First-principles data

Pb5Si8C (space group R3m), on the lattice of Sn5Si8C | r2SCAN meta-GGA | density of states N(E) averaged over approximately EF ± 0.4 eV 0.262 states/eV per atom
AuSnSb (space group P4_222) | revTPSS | density of states N(E) averaged over approximately EF ± 0.4 eV 0.397 states/eV per atom